Simulation summary

formula & symmetry & system & functional & remark & result \\
\hline
amorphous SiO2 with 4.1 Si-CH3 per nm² & - & surface Si atom (bonded to 3 O, and to Cl of the adsorbate; 1.3 Å below the adsorbate-free surface's top heavy atom) beside reacted SiCl4 (split into Cl3Si (on O) and Cl (on Si)), coverage 0.69 per nm² & r2SCAN on r2SCAN+rVV10 geometries & one small patch, and a learned potential made the glass; other products may be lower & Bader charge on Si in the ground state 3.17 e; Bader atomic charge q(Si) in the core-hole final state, hole charge counted 3.27 e \\
a-InGaZnO$_4$ & - & O atom (neighbours Ga at 1.88 Å (which has 4 O), Zn at 2.02 Å (3 O), Zn at 2.06 Å (5 O), In at 2.34 Å (3 O); 2.62 Å from the defect) at an O vacancy (charge 0; the missing O was bonded to 1 In, 1 Ga and 1 Zn; nearest metals In at 1.6 Å, Ga at 1.6 Å, Zn at 2.7 Å, Zn at 3.1 Å and Ga at 3.4 Å) & r2SCAN ΔSCF & not checked against measurements; a learned potential made the glass & core-electron binding energy shift ΔCEBE of O 1s from the O mean in the defect-free film 0.31 eV \\
bare (110) face of molybdenum & - & Mo(CO)6 adsorbed on a full inhibitor layer of bis(dimethylamino)dimethylsilane (bound by SiMe2(NMe2)2 → SiC6H17N2* + ½ H2; 2.0 per nm²), simulation cell cross-section 1.54 nm² & optB88-vdW//r2SCAN+rVV10 & not checked against measurements & energy change on adsorption of the intact molecule (negative if bound) -0.66 eV \\
Si(111), with one H on each top Si atom & - & etch step (*Si)SiHCl2 → *SiH + SiCl2(g) (SiCl2 leaving), 1.15 nm² cell & transition-state theory on HSE06-D3(BJ)//r2SCAN+rVV10 & r2SCAN+rVV10 missed its lab check on barriers & base-10 logarithm of the rate constant k (s⁻¹) for crossing the activation barrier at 25 °C -20.2; base-10 logarithm of the rate constant k (s⁻¹) for crossing the activation barrier at 250 °C -6.0; base-10 logarithm of the rate constant k (s⁻¹) for crossing the activation barrier at 600 °C 1.7 \\
m-HfO$_2$ & - & hafnium-site rhenium ($\mathrm{Re_{Hf}}$), total spin moment of 2 μB in the +1 charge state and 3 μB in the 0 charge state & HISS & this method missed its lab check & (+/0) defect level above the top of the valence band 3.34 eV; (+/0) defect level below the bottom of the conduction band 3.24 eV \\
wurtzite AlN & P6$_3$mc, No. 186 & nitrogen interstitial ($\mathrm{N_{i}}$), charge +1, spin 1, about Cs symmetry, nucleus: N with 4 Al at 1.84 to 1.91 Å, 2.78 Å from the atom with the most spin, mean of 6 alike & HSE06 hybrid DFT & - & ¹⁴N isotropic hyperfine coupling constant 2.71 MHz; dipolar hyperfine coupling T of ¹⁴N (A∥ = A$_{iso}$ + 2T) 0.88 MHz; ¹⁴N quadrupole coupling constant e²qQ/h -0.41 MHz; electric field gradient asymmetry parameter 0.57; spin density integrated over the atom's Voronoi cell 0.028 electrons; integrated s spin density inside the atomic PAW sphere 0.002 electrons \\
elementary step C$_2$H$_6$* → C$_2$H$_5$* + H* at the Al/Ni-terminated (110) surface of NiAl & - & - & harmonic transition-state theory on RPBE//rev-vdW-DF2 & the reactant is unbound in this method, so this means little & lg(k$_{fwd}$/s⁻¹) at 200 °C -4.7; lg(k$_{fwd}$/s⁻¹) at 300 °C -1.9; lg(k$_{fwd}$/s⁻¹) at 400 °C 0.0 \\
a C dangling bond (backed by three Si) near the interface of SiO2 on the polar faces of 4H-SiC & - & 0.8 Å into the 4H-SiC from interface 2, the C face, (000-1), of 4H-SiC against SiO2, total charge +1, reaction: C-H → bare C + H in a nearby bond & HSE06 hybrid DFT & one path at one site in one model; the bonds that change differ from those named; this method missed its lab check & E$_{TS}$ − E$_{FS}$ 1.03 eV \\
bare (0001) face of ruthenium & - & reaction Ru(C6H6)(chd) → Ru(chd)* + C6H6* (Ru(C6H6)(chd) = (benzene)(1,3-cyclohexadiene)ruthenium) at a full inhibitor layer of bis(dimethylamino)dimethylsilane (bound by SiMe2(NMe2)2 → SiC6H17N2* + ½ H2; 1.9 per nm²), at a gas pressure of 10 Pa, in a 1.57 nm² simulation cell & transition-state theory on optB88-vdW//r2SCAN+rVV10 & not checked against measurements; a higher saddle may lie on the way; an unconfirmed saddle; the inhibitors move aside, over an unknown barrier; with estimated vibrations & log10 of the rate constant from the adsorbed state in s⁻¹ at 250 °C 0.6 \\
OH-terminated amorphous Al$_2$O$_3$ (7.2 OH nm⁻²) & - & reaction O-[C3H9Si]* + MoO2Br2 → O-MoO2Br* + [C3H9Si]Br at a full inhibitor layer of (dimethylamino)trimethylsilane (bound by SiMe3(NMe2) + H* → SiC3H9* + C2H7N; 2.7 per nm²), less one molecule per cell,, simulation cell cross-section 1.11 nm² & rev-vdW-DF2//r2SCAN+rVV10 & not checked against measurements; one patch of a glass that a learned potential made; the slab has a lower form & energy of the transition state with respect to the separated reactants 0.33 eV; barrier height measured from the adsorbed state 1.55 eV; reaction energy from the separated reactants to the adsorbed products -0.71 eV; net reaction energy with reactants and products at infinite separation -0.25 eV \\
bare (111) face of copper & - & RuO4 adsorbed on a full inhibitor layer of acetylacetone (enol) (bound by Hacac → C5H7O2* + ½ H2; 2.7 per nm²), at a gas pressure of 10 Pa, in a 1.48 nm² simulation cell & transition-state theory on optB88-vdW//r2SCAN+rVV10 & not checked against measurements; the inhibitors move aside, over an unknown barrier; with estimated vibrations & log10(θ) at adsorption-desorption equilibrium for the intact molecule, 250 °C, reactions ignored 0.0 \\
zinc blende AlN with Sc on 29.2% of the cation sites & - & stress-free, one quasi-random Al34Sc14N48 cell & GGA-PBEsol & - & lattice parameter a 4.513 Å \\